When the activated complex for boron diffusion into the (111) face of rhodium (B coverage 1.8 atoms/nm², between the most stable surface site and the most stable subsurface site up to 2.15 Å deep) is calculated with rev-vdW-DF2, the lower of the two B vibrational frequencies perpendicular to the path (host atoms fixed) is 502 cm^-1 and the upper transverse-mode frequency of boron in the rigid-lattice approximation is 712 cm^-1.

When the activated complex for boron diffusion into the (110) face of tantalum (1.6 B/nm², most stable subsurface site at depth ≤ 2.15 Å ↔ most stable site at depth 2.15–4.3 Å) is calculated with rev-vdW-DF2, the lower of the two B vibrational frequencies perpendicular to the path (host atoms fixed) is 625 cm^-1 and the upper transverse-mode frequency of boron in the rigid-lattice approximation is 775 cm^-1.

When Al/Sc-terminated Al3Sc(111) with B at the transition state for inward diffusion (B coverage 1.1 atoms/nm², between the most stable surface site and the most stable subsurface site up to 2.15 Å deep) is calculated with rev-vdW-DF2, the lower of the two B vibrational frequencies perpendicular to the path (host atoms fixed) is 130 cm^-1 and the upper transverse-mode frequency of boron in the rigid-lattice approximation is 571 cm^-1.

When an added boron atom in amorphous Ta2N (in one cell, at the most stable site, with nearby atoms Ta 2.30, Ta 2.33, Ta 2.36, Ta 2.43, Ta 2.44, Ta 2.47, Ta 2.49 Å away) is calculated with r²SCAN (remark: a learned potential made the glass), the ν_min of the three B modes (host fixed) is 436 cm^-1, the rigid-host ν_vib(B) for the middle of the three modes is 507 cm^-1 and the highest of the three B vibrational frequencies with host atoms fixed is 615 cm^-1.